Computed values

- amorphous La40Nb36Si17Te7 oxide: r²SCAN with HSE06's shift (remark: a learned potential made the glass) calculated Tauc band gap 4.48 eV, real part of the refractive index at 633 nm 2.013
- amorphous Al49Si20Lu19Hf12 oxide: r2SCAN (remark: a learned potential made the glass) low-frequency dielectric constant 9.91
- amorphous Si8Te58S34: r²SCAN+rVV10 (remark: a learned potential made the glass) volumetric mass density 4.526 g cm⁻³, E-modulus 17.6 GPa, mean coordination number 2.31, bond length averaged over all bonds 2.532 Å, energy of formation ΔEf -0.0500 eV atom⁻¹
- non-crystalline 28.2Bi2O3–71.8TeO2 (mol%): r²SCAN+rVV10 (remark: a learned potential made the glass) volumetric mass density 6.916 g cm⁻³, E-modulus 43.2 GPa, average number of nearest neighbors per cation 4.76, bond length averaged over all bonds 2.158 Å, energy of formation ΔEf -1.22 eV atom⁻¹
- amorphous Ge27Te37Se26S10: r2SCAN (remark: a learned potential made the glass) low-frequency dielectric constant 16.2
- a-Fe75B20W5: r2SCAN (remark: a learned potential made the glass) volumetric mass density 8.200 g cm⁻³, mean coordination number 12.2, bond length averaged over all bonds 2.486 Å, energy of formation ΔEf 0.0589 eV atom⁻¹
- non-crystalline 21.2Nb2O5–15.8TiO2–63TeO2 (mol%): r²SCAN+rVV10 (remark: a learned potential made the glass) volumetric mass density 4.948 g cm⁻³, E-modulus 57.3 GPa, average number of nearest neighbors per cation 4.75, bond length averaged over all bonds 1.950 Å, energy of formation ΔEf -2.05 eV atom⁻¹
- non-crystalline 30.8Al2O3–46.2SiO2–23.1Y2O3 (mol%): r²SCAN+rVV10 (remark: a learned potential made the glass) volumetric mass density 3.637 g cm⁻³, E-modulus 112 GPa, average number of nearest neighbors per cation 4.94, bond length averaged over all bonds 1.973 Å, energy of formation ΔEf -3.34 eV atom⁻¹
- amorphous Si31Zr24Al23B22 oxide: r2SCAN (remark: a learned potential made the glass) low-frequency dielectric constant 8.00
- non-crystalline 57.8SiO2–35.3SrO–7Al2O3 (mol%): HSE06 (remark: a learned potential made the glass) calculated Eg including tail states 5.27 eV
- non-crystalline As17Te42Se21S20: r²SCAN with HSE06's shift (remark: a learned potential made the glass) real part of the refractive index at 1550 nm 4.031
- non-crystalline 87.2HfO2–10.3MgO–2.6La2O3 (mol%): r²SCAN with HSE06's shift (remark: a learned potential made the glass) calculated Tauc band gap 5.42 eV, real part of the refractive index at 633 nm 2.074
- non-crystalline Ge16Se84: r2SCAN (remark: a learned potential made the glass) low-frequency dielectric constant 8.01
- non-crystalline 65.9HfO2–17.6Al2O3–16.5SiO2 (mol%): r²SCAN with HSE06's shift (remark: a learned potential made the glass) calculated Tauc band gap 5.76 eV, real part of the refractive index at 633 nm 1.915
- amorphous La50Lu50 oxynitride with 13% N: r2SCAN (remark: a learned potential made the glass) low-frequency dielectric constant 21.7
- non-crystalline As29Te44Se27: r²SCAN with HSE06's shift (remark: a learned potential made the glass) real part of the refractive index at 1550 nm 3.782
- non-crystalline 91.9HfO2–4.3Nb2O5–3.8Ta2O5 (mol%): r²SCAN+rVV10 (remark: a learned potential made the glass) volumetric mass density 8.992 g cm⁻³, E-modulus 146 GPa, average number of nearest neighbors per cation 6.43, bond length averaged over all bonds 2.089 Å, energy of formation ΔEf -3.60 eV atom⁻¹
- non-crystalline B77C23 (2.523 g/cc): r²SCAN+rVV10 (remark: a learned potential made the glass) E-modulus 412 GPa, mean coordination number 5.29, bond length averaged over all bonds 1.735 Å, energy of formation ΔEf 0.243 eV atom⁻¹, scalar pressure -2.5 GPa
- non-crystalline 70ZrO2–20SiO2–10TiO2 (mol%): r2SCAN (remark: a learned potential made the glass) low-frequency dielectric constant 18.8
- non-crystalline Ge25As10Se65: r²SCAN with HSE06's shift (remark: a learned potential made the glass) real part of the refractive index at 1550 nm 2.500
- non-crystalline 29Ta2O5–37.4TiO2–33.5ZrO2 (mol%): r2SCAN (remark: a learned potential made the glass) low-frequency dielectric constant 21.9
- amorphous Ga25Ge25Se50: r²SCAN with HSE06's shift (remark: a learned potential made the glass) real part of the refractive index at 1550 nm 3.168
- non-crystalline 58.2SiO2–17Y2O3–12.8Al2O3–12.1La2O3 (mol%): r²SCAN+rVV10 (remark: a learned potential made the glass) volumetric mass density 4.043 g cm⁻³, E-modulus 86.7 GPa, average number of nearest neighbors per cation 5.24, bond length averaged over all bonds 2.075 Å, energy of formation ΔEf -3.40 eV atom⁻¹
- non-crystalline 52ZrO2–39HfO2–9SiO2 (mol%): r2SCAN (remark: a learned potential made the glass) low-frequency dielectric constant 20.2
- non-crystalline Ge25Sb20Si7Te48: r²SCAN with HSE06's shift (remark: a learned potential made the glass) real part of the refractive index at 1550 nm 4.568
- a-Co86Zr14: r2SCAN (remark: a learned potential made the glass) volumetric mass density 8.487 g cm⁻³, bond length averaged over all bonds 2.604 Å, energy of formation ΔEf -0.00312 eV atom⁻¹
- amorphous Zn67In33 oxide: r²SCAN with HSE06's shift (remark: a learned potential made the glass) real part of the refractive index at 633 nm 2.157
- amorphous Al67W33 oxide: r²SCAN with HSE06's shift (remark: a learned potential made the glass) calculated Tauc band gap 4.36 eV, real part of the refractive index at 633 nm 1.788
- non-crystalline Al0.57Y0.33Hf0.1O0.791N0.506: r2SCAN (remark: a learned potential made the glass) low-frequency dielectric constant 14.1
- non-crystalline 88.2HfO2–9.2TiO2–2.6La2O3 (mol%): r2SCAN (remark: a learned potential made the glass) low-frequency dielectric constant 21.4
- non-crystalline Ge5Se50Te45: r²SCAN+rVV10 (remark: a learned potential made the glass) volumetric mass density 5.017 g cm⁻³, E-modulus 16.1 GPa, mean coordination number 2.15, bond length averaged over all bonds 2.572 Å, energy of formation ΔEf 0.0583 eV atom⁻¹
- non-crystalline 55.6HfO2–33.3TiO2–11.1Y2O3 (mol%): r2SCAN (remark: a learned potential made the glass) low-frequency dielectric constant 20.3